formula  symmetry  case  theory  remark  result  experiment
TaPt3  Pmmn, No. 59  on the lattice of TaAu3  HSE06  -  elastic Debye temperature θ_D 219.5 K  -
Ba2Ca2ZnCd  Amm2, No. 38  -  PBEsol  -  atomic volume 38.3 Å^3/atom  -
Al3Cu4  I4/mmm, No. 139  +1% uniaxial strain along [001]  LDA (VWN)  -  N(E) within ~0.2 eV of E_F 0.197 states/eV per atom  -
BiWN3  R3c, No. 161  -  PET-OMat-S (machine-learned potential)  -  atomic volume 13.4 Å^3/atom  -
indium monosulfide (InS)  Pnnm, No. 58  -3% uniaxial strain along [100]  HSE06  -  calculated VBM–CBM gap 2.35 eV  unstrained InS (β, orthorhombic, Pnnm): band gap = 2.07 eV (indirect)
In4GaSb2As3  Cm, No. 8  +0.5% biaxial strain in the (100) plane  PBEsol  -  strain energy per atom 0.301 meV/atom; average in-plane stress (tensile positive) 0.510 GPa  -
Mg3Sb2O8  Cmce, No. 64  -  mBJ  -  calculated min. direct gap 3.758 eV  -
CaMg3Hf4Co6  Pm  -  PET-OMat-S (machine-learned potential)  -  G_H 35.34 GPa; modulus of elasticity (Hill average) 94.56 GPa; VRH Poisson's ratio 0.338; v_L (polycrystal) 4.160 km s⁻¹; transverse acoustic velocity v_T in polycrystalline form 2.059 km s⁻¹; elastic Debye temperature θ_D 268.7 K  -
RhCo2Ni8  C2/m, No. 12  -1.6% biaxial strain in the (010) plane  PBEsol  -  N(E) within ~0.4 eV of E_F 1.338 states/eV per atom; spin polarisation of the electronic states near the Fermi level -52.19 %; largest on-site spin moment 1.716 μB; strain energy per atom 5.569 meV/atom; average in-plane stress (tensile positive) -5.178 GPa  -
ScInS2  P6_3/mmc, No. 194  +0.5% biaxial strain in the (10-10) plane  HSE06  -  c-axis lattice parameter 15.02 angstrom; density 4.084 g cm⁻³; ⟨d_NN⟩ 2.731 angstrom; d_min(In–first shell) 3.162 angstrom; longest In bond length in the first coordination shell 3.175 angstrom; strain component in the direction normal to (10-10) -0.289 %  -
hafnium monosilicide (HfSi)  Fm-3m, No. 225  -  r²SCAN  -  v_L (polycrystal) 4.638 km s⁻¹; transverse acoustic velocity v_T in polycrystalline form 2.404 km s⁻¹; elastic Debye temperature θ_D 299.9 K  -
Ba2CoOsO6  I4/mmm  -  WC  not the ground state  calculated VBM–CBM gap 0.00 eV  -
LiHoO2  R-3m, No. 166  -  HSE06  -  largest on-site spin moment 3.954 μB  -
MgHg3Se4  Fmm2  -  HSE06  -  calculated VBM–CBM gap 0.78 eV  -
Nb3Ru4Sn  R-3m  -  PET-MAD-S 1.6 (machine-learned potential)  -  atomic volume 16.0 Å^3/atom  -
Cd6MgZnS6Se2  Fmm2, No. 42  +1.2% biaxial strain in the (010) plane  PET-MAD-S 1.6 (machine-learned potential)  -  strain energy per atom 2.032 meV/atom; average in-plane stress (tensile positive) 1.080 GPa  -